HSE06 hybrid DFT predicts that LiAg2PO4 in Pmn21 has a net magnetic moment of 0.00 μB/atom. r2SCAN+rVV10 gives Bi2 S2 Se1 in Pnma a net magnetic moment of 0.00 μB/atom. r2SCAN+rVV10 gives I2 Na4 Te1 in I4/mmm a net magnetic moment of 0.00 μB/atom. r2SCAN meta-GGA gives GeSi7C8 in C2 a net magnetic moment of 0.00 μB/atom. r2SCAN meta-GGA predicts that Be1 Cd1 Te2 in P-4m2 has a net magnetic moment of 0.00 μB/atom. r2SCAN meta-GGA predicts that PZT 75/25 in I4mm has a net magnetic moment of 0.00 μB/atom. r2SCAN meta-GGA predicts that Mg2 O6 Sr1 Te1 in C2/m has a net magnetic moment of 0.00 μB/atom. r2SCAN meta-GGA gives Al8 Nb3 O48 Ta5 Ti8 in P1 a net magnetic moment of 0.00 μB/atom. r2SCAN meta-GGA predicts that B4 La1 W1 in Pbam has a net magnetic moment of 0.00 μB/atom. r2SCAN+rVV10 gives Cs3LiMgSe2I2 in I-4m2 a net magnetic moment of 0.00 μB/atom. HSEsol predicts that As1 Cd1 In3 Se4 in R3m has a net magnetic moment of 0.00 μB/atom. r2SCAN meta-GGA gives Be2 Hg1 Te3 in Imm2 a net magnetic moment of 0.00 μB/atom. r2SCAN meta-GGA predicts that B7 N5 O3 in R3m has a net magnetic moment of 0.00 μB/atom. r2SCAN meta-GGA gives Ge4 O18 Si5 in C2/c a net magnetic moment of 0.00 μB/atom. r2SCAN meta-GGA gives Br2 Ca2 O1 in Pnma a net magnetic moment of 0.00 μB/atom. rev-vdW-DF2 gives S3 Sn1 Ti1 in Pnma a net magnetic moment of 0.00 μB/atom.